Computed values

DFT-PBEsol predicts that Y on Ti's site in rock-salt TiN (Fm-3m) (remark: not checked against measurements) has an isotropic principal value of the elastic dipole (positive if it expands the crystal) of 17.1 eV.

hybrid DFT (HSE06) predicts that an As–vacancy defect pair (As(N)–V(Ga)) in GaN (charge -2, spin 1/2, about Cs symmetry, nucleus: Ga with 4 N at 1.87 to 1.98 Å, 3.09 Å from the atom with the most spin, mean of 3 alike) has a quadrupole coupling eQVzz/h of ⁶⁹Ga of -24.7 MHz, a field-gradient asymmetry η of 0.11, a net spin on the atom (in its Voronoi cell) of -0.002 electrons, a net s spin on the atom (in its PAW sphere) of -0.001 electrons, a net p spin on the atom (in its PAW sphere) of -0.001 electrons and a net d spin on the atom (in its PAW sphere) of 0.001 electrons.

rev-vdW-DF2 on r²SCAN+rVV10 geometries predicts that the reaction Si-O + NH3 → Si-NH2 + H-O of one molecule with one Si-O bond in a-Al2SiO5 (at the bond with the lowest transition state found) (remark: barely checked against measurements; a learned potential made the glass; probably about 0.2 eV too low, to judge by coupled cluster on molecules; the search is unsure in glasses with a metal; the attacked bond doesn't fully break; includes the molecule's move from another atom, where it may react more easily) has an activation barrier (from the molecule's lowest state beside the bond) of 1.41 eV.

harmonic transition-state theory on optB88-vdW//rev-vdW-DF2 gives the reaction Mo((CH3)3CNH)(NH2)* → Mo((CH3)3CNH2)(NH)* on Mo/N-terminated β-Mo2N(001) (remark: the same calculation in rev-vdW-DF2 missed its lab check on barriers; the program warned about an electronic state) a log10 of the forward rate constant in s⁻¹ (200 °C) of -8.1, a log10 of the forward rate constant in s⁻¹ (300 °C) of -4.2 and a log10 of the forward rate constant in s⁻¹ (400 °C) of -1.5.

r²SCAN on HSE06 geometries gives a F–Mg defect pair (F(O)–Mg(Si)) in α-quartz SiO2 (P3221) (charge 0, spin 1/2, about C1 symmetry, nucleus: O with 2 Si at 1.60 to 1.62 Å, 2.56 Å from the atom with the most spin) (remark: HSE06, which gave the structure, may spread the hole too far; in a test radical the isotropic part was over 25% off the all-electron value) an isotropic ¹⁷O hyperfine coupling a of -8.16 MHz and an axial ¹⁷O hyperfine coupling b (A∥ = a + 2b) of -8.11 MHz.

DFT (LDA) gives AbA-BcB-CaC-AbA-BcB stacked WS2 with layer number N = 5 (sites lettered from the bottom, anions in capitals) (remark: not checked against measurements; the LDA lacks long-range dispersion) an interlayer binding energy (per interface) of 12.10 meV/Å².

r²SCAN+rVV10 gives a parallel heterobilayer of SnSe2 on GaSe with AbbA BcA stacking (sites lettered from the bottom, anions in capitals, strained to a common lattice) (remark: not checked against measurements) a calculated band gap of 0.8 eV.

PBEsol on r²SCAN+rVV10 geometries predicts that the 6-cation-layer free-standing (0001) slab of hexagonal wurtzite AlN (P63mc) (2×2 cell, with 4 × (OH⁻ added on the positive face and H⁺ added on the negative face) per 33 Å² cell) (remark: not checked against measurements; unsure, as the film's gap is nearly or fully closed in r2SCAN+rVV10; includes the effect of the field from its faces' net charge) has an excess energy per surface area (mean of both faces, relative to the crystal and free H2O at 0 K) of -0.275 J/m², an energy relative to the bulk wurtzite (P63mc) phase and free H2O at 0 K of -47.7 meV per cation and an energy change from the bare film (per pair of charges put on the faces, taking up H2O, negative if favorable) of -4.043 eV.

hybrid DFT (HSE06) predicts that Fe incorporated on the B sublattice (Fe(B)) in BN (F-43m) (in its lowest form at each charge) (remark: not checked against measurements) has a change in formation energy at a hydrostatic volume change of -1.5% (charge 0) of 391 meV, a change in formation energy at a hydrostatic volume change of +1.5% (charge 0) of -381 meV, a change in formation energy at -2% biaxial strain in the (001) plane (charge 0) of 800 meV, a change in formation energy at +2% biaxial strain in the (001) plane (charge 0) of -801 meV, a change in formation energy at -1% strain under uniaxial stress along [110] (charge 0) of 200 meV and a change in formation energy at +1% strain under uniaxial stress along [110] (charge 0) of -204 meV.

harmonic transition-state theory on r²SCAN+rVV10//rev-vdW-DF2 predicts that dissociation of adsorbed SiI3 into SiI2* and I* on Si-terminated NbSi2(10-12) (remark: the same calculation in rev-vdW-DF2 missed its lab check on barriers; the surface itself rearranges) has a log10 of the backward rate constant in s⁻¹ (300 °C, per site at unit coverages) of 4.0.

CCSD(T)//ωB97X-D3(BJ) predicts that gaseous FeF2 (name: iron difluoride) (remark: not checked against measurements) has a vertical ionization energy of 10.89 eV and an adiabatic ionization energy of 10.73 eV.

PBEsol ΔSCF on HSE06 geometries gives an O atom (bonded to 1 Si at 1.63 Å and 1 Hf at 1.99 Å with an angle of 103°; 2.2 Å from the defect's centre; 0.5 Å into the amorphous SiO2 from the interface) at interstitial H (charge -1; 1.3 Å into the amorphous SiO2 from the interface) in a stack of monoclinic HfO2(001) slab supported on non-crystalline SiO2 (remark: atoms' shifts narrowly missed their lab check; one small model of the interface) a final-state (screening) part of the O 1s shift (relative to the same atom without the defect) of -0.33 eV.

r²SCAN+rVV10 predicts that a freestanding HfO2 membrane with (011) faces and 10 cation layers, derived from the polar oIII polymorph (Pca2_1) (polar axis c, bare) (remark: not checked against measurements; it may have no barrier to the lower form; only metastable) has a spacing between cation layers 7 and 8 (counted from the polarization's positive face) of 1.684 Å, a spacing between cation layers 8 and 9 (counted from the polarization's positive face) of 1.970 Å and a spacing between cation layers 9 and 10 (counted from the polarization's positive face) of 1.482 Å.

rev-vdW-DF2//r²SCAN+rVV10 predicts that the ligand transfer F* + Hacac → acac* + HF, which hands acac to a top Al atom (originally bonded to 4 F and 2 O) on amorphous AlOF (1.39 nm² cell) (remark: not checked against measurements; one site of one small amorphous model; other bonds change too; the starting site has a lower form) has a reaction energy (from the separated reactants to the adsorbed products, before desorption) of 0.81 eV.

CCSD(T)//ωB97X-D3(BJ) gives the gas-phase dissociative ionization e⁻ + SiMe(NH2) → Si(NH2) + CH3⁺ + 2 e⁻ (remark: not checked against measurements) a thermochemical threshold energy at 0 K of 12.90 eV.

ωB97M-V//ωB97X-D3(BJ) gives the gas-phase dissociation ZnCl2(PMe3)⁺ (in loosely held pieces) → ZnCl2⁺ + PMe3 (remark: not checked against measurements) a dissociation energy at 0 K of 4.23 eV.

HISS predicts that an O vacancy with added S near the interface of amorphous Al2O3 on amorphous InGaZn4O7 (0.1 Å into the amorphous Al2O3 from interface 1) (remark: one site in one model; shallow levels aren't counted; the defect moves or rebonds away from this site; includes a wider rearrangement of the stack; a charge that is stable in HSE06 wasn't tried in r2SCAN; its depth differs with its charge) has a stable charge with the Fermi level at the VBM of amorphous InGaZn4O7 of 4 e and a stable charge with the Fermi level at the CBM of amorphous InGaZn4O7 of 0.00 e.

CCSD(T)//PBE0-D3(BJ) gives the gas-phase reaction WOCl4 + SiH4 → W(O)HCl3 + SiH3Cl (remark: not checked against measurements) a reaction enthalpy at 298 K of -8.9 kJ/mol.

r²SCAN+rVV10 gives magnesium- and silicon-codoped wurtzite AlN, with 8.33% and 8.33% of cation sites occupied, respectively ((0001) film at -2% biaxial strain, one quasi-random Al40Mg4Si4N48 cell) (remark: not checked against measurements) a static permittivity perpendicular to c (at fixed strain) of 7.63 and a static permittivity along c (at fixed strain) of 8.98.

DFT (LDA) gives TiO2 in the rutile structure with Sn occupying 1 of the Ti sites in 8 formula units ((110) film clamped to the lattice of IrO2, space group P1, the ideal rutile cell's axes a ≤ b, single domain at 0 K and fixed strain) (remark: the same calculation in r2SCAN+rVV10 missed its lab check; seems to include a switch that may be irreversible; the cell is polar, so this may be a frozen ferroelectric's response; undoped rutile TiO2 comes out much too soft) a permittivity between fields of ±1 MV/cm (normal to the film) of 239, a polarization induced by 1 MV/cm (normal to the film, in the stiffer sense) of 16.36 μC/cm² and an energy density stored at 1 MV/cm (normal to the film, in the stiffer sense) of 6.79 J/cm³.

scalar-relativistic Hartree-Fock gives the Mg + S system (two neutral atoms in free space) (lowest electronic state found, relative to the separate atoms) (remark: not checked against measurements) an interaction energy (0.4 Å apart) of 939.3 eV, an interaction energy (0.45 Å apart) of 726.4 eV, an interaction energy (0.5 Å apart) of 544.1 eV, an interaction energy (0.6 Å apart) of 305.5 eV, an interaction energy (0.7 Å apart) of 181.2 eV and an interaction energy (0.8 Å apart) of 113.9 eV.

r²SCAN+rVV10 predicts that polar orthorhombic (Pca21) Hf0.25Zr0.75O2 with uncompensated vacancies on 4.69% of the O sites (stress-free, one quasi-random Zr24Hf8O61 cell) has an effective coordination number of Hf of 6.7, a mean bond length of Hf of 2.129 Å, an effective coordination number of Zr of 6.3, a mean bond length of Zr of 2.141 Å, an effective coordination number of O of 3.4 and a mean bond length of O of 2.137 Å.

LAK + defect scattering theory gives antisite Si on the Pd sublattice (Si(Pd)) in PdSi (Pnma) (remark: not checked against measurements) a residual resistivity in the dilute limit (averaged over directions) of 32.6 μΩ cm per at.%.

ωB97M-V/SMD//B3LYP-D4 predicts that the fourth transition state in the aqueous cleavage of the B-N bond of B(NH2)(OH)-NHB(NH2)2 (a cluster model of boron nitride) by HF2⁻ (3 further explicit waters, etchant at 1 mol/L, associative path; at this point: B-N breaks) has a B-N Wiberg bond order (bond to the leaving group) of 0.19, an intrinsic atomic orbital charge on the central B of 0.94 e and an intrinsic atomic orbital charge on the leaving N of -0.81 e.